Simulation summary

the reaction BH* → B* + H* on Pt(111)
functional: rev-vdW-DF2
B-H distance in the transition state (breaking bond): 1.69 Å
magnitude of the transition state's imaginary frequency (rigid slab): 467 cm-1
net Bader charge on the adsorbate in the transition state: 0.74 e
zero-point correction to the forward barrier: -0.06 eV

BH3* + Cl* → BH2* + HCl* step on the (110) surface of W
functional: rev-vdW-DF2
B-H distance in the transition state (breaking bond): 1.98 Å
H-Cl distance in the transition state (forming bond): 1.38 Å
magnitude of the transition state's imaginary frequency (rigid slab): 262 cm-1
net Bader charge on the adsorbate in the transition state: -0.85 e
zero-point correction to the forward barrier: -0.13 eV